DFT results

Mn1 Se5 Zn4 (space group Cm)
functional: DFT-r2SCAN
theoretical density: 5.09 g/cm³
E_hull (compound itself excluded from the hull): 7 meV per atom
energy of cohesion: 3.04 eV/atom
lab value: Zn0.8Mn0.2Se (alloy, wurtzite, P63mc): density = 5.0685 g/cm³ (X-ray density, X-ray diffraction)